DFT results

| crystal | system | method | remark | ⁶⁷Zn C_Q [MHz] | ηQ |
|---|---|---|---|---|---|
| InGaZnO4 in the amorphous state | Zn atom (neighbours O at 1.92, 1.94, 2.02 and 2.03 Å; nearest metal Ga at 3.06 Å; 2.67 Å from the defect) at interstitial H (charge +1; as a hydroxyl; nearest metals Zn at 2.5 Å, Zn at 2.5 Å, In at 2.6 Å, Zn at 2.7 Å and Ga at 3.1 Å) | DFT-r2SCAN | such values missed their lab check; a learned potential made the glass; includes a lasting rearrangement of the glass | 23.3 | 0.55 |